PBEsol run on Zr3CoGe2 (space group Pnma) finished: density of states within about 0.4 eV of the Fermi level = 0.729 states/eV per atom, shear modulus (Hill average) = 68.91 GPa, Young's modulus (Hill average) = 177.2 GPa, Poisson's ratio (Hill average) = 0.286, longitudinal speed of sound in a polycrystal = 5.565 km/s, transverse speed of sound in a polycrystal = 3.049 km/s
optPBE-vdW run on PtPd₅ intermetallic (space group C2/m, No. 12), (1 0 0) face, 4.5 Å film (remark: doubtful: it includes the strain energy of another functional's geometry) finished: surface energy = 1.49 J/m²
SevenNet-l3i5 (machine-learned potential) run on Mg4MnPd5 (space group P4/mmm), (110) surface, 6.4 Å film (remark: not the ground state) finished: surface energy = 1.06 J/m²
MS1 run on strontium calcium indium arsenide SrCa₂In₂As₄ (space group C2/m, No. 12) finished: mean electron mass = 0.32 electron masses
r2SCAN run on Bi₂SSe₂ (space group Pnma, No. 62), (0 1 0) face, 6.1 Å film finished: surface energy = 0.38 J/m²
r2SCAN run on Ir2Ga9 (space group Pc), Si substituting for Ga (site 4 of 9), 1 in 36 finished: lattice constant a = 6.431 Å, lattice constant b = 6.396 Å, lattice constant c = 8.743 Å, mean distance from the doped site to its 12 nearest neighbours = 2.881 Å, change in volume per atom = -0.458 %
r2SCAN run on In7GaP7Sb (space group Cm), neutral Sb-on-P antisite (site 5 of 7), 32-atom cell finished: mean outward shift of the defect site's first shell of neighbours = 0.168 Å, largest shift of a host atom = 0.209 Å
r2SCAN run on CsLaCdTe3 (space group Cmcm), Br substituting for Te (4-fold site), 1 in 18 finished: lattice constant a = 4.716 Å, lattice constant b = 16.98 Å, lattice constant c = 12.24 Å, mean distance from the doped site to its 4 nearest neighbours = 3.156 Å, change in volume per atom = -0.559 %
r2SCAN run on BaSrIn intermetallic (space group F-43m, No. 216) finished: lattice constant a = 8.286 Å, density = 3.967 g/cm³, mean distance to the nearest neighbour = 3.588 Å, shortest distance between two atoms = 3.588 Å
r2SCAN run on In₅Al intermetallic (space group Fmmm, No. 69), Ga atom occupying an Al lattice site, 1 in 4 finished: substitution energy = -0.18 eV
PBEsol run on Au₅Sn₄ intermetallic (space group I4/m, No. 87), (0 0 1) face, 6.1 Å film (remark: doubtful: the k-mesh, or the interpolation on it, may be too coarse) finished: density of states within about 0.2 eV of the Fermi level = 0.335 states/eV per atom
r2SCAN+D4 run on SeS (space group P2₁2₁2₁, No. 19), Te atom occupying a Se lattice site (site 2 of 2), 1 in 16 (remark: doubtful: it includes the strain energy of another functional's geometry) finished: substitution energy = 0.08 eV
HSE06 run on CaFe₂Al₃ intermetallic (space group Cmcm, No. 63) finished: density of states within about 0.4 eV of the Fermi level = 0.317 states/eV per atom, spin polarisation near the Fermi level = -0.16 %, largest spin moment on one atom = 2.642 μB
PBEsol run on Ir₂CoZn intermetallic (space group R3m, No. 160), (11-20) face, 5.4 Å film finished: mean distance to the nearest neighbour = 2.464 Å, distance between the film's outermost nuclei = 4.278 Å, shortest distance between two atoms = 2.411 Å
r2SCAN+D3(BJ) run on strontium tin oxide Sr₂SnO₄ (space group P4₂/ncm, No. 138), Y atom occupying a Sr lattice site, 1 in 8 finished: substitution energy = 0.40 eV
r2SCAN run on lanthanum platinum boride LaPt₃B (space group P4mm, No. 99), Au atom occupying a Pt lattice site (9-fold site), 8.33% Au finished: lattice constant a = 4.050 Å, lattice constant c = 5.154 Å, mean distance from the doped site to its nearest neighbour = 2.247 Å, change in volume per atom = 0.789 %